Formula  Symmetry  Case  Functional  Lowest optical-branch frequency at the BZ center (negative for an imaginary mode) [cm-1]
hexagonal Ti3Co2Ir3  P-62m  -3.6% uniaxial strain parallel to [0001]  DFT-HSE06  84.03